With r2SCAN molecular dynamics, we obtain for one impact of a neutral 6.8 eV Xe atom on bare Pt(111) (incident at 30° from the normal, on a line that passes 1.38 Å from Pt at the top and 1.12 Å from Pt at the top, slab at 0 K) (remark: one trajectory, not a mean) a maximum penetration depth of Xe below the topmost surface atom (negative if above it) of -1.80 angstrom, a closest-approach distance r_min of the projectile to any platinum atom of 2.15 angstrom and an energy of the most energetic Pt recoil in the target of 1.76 eV.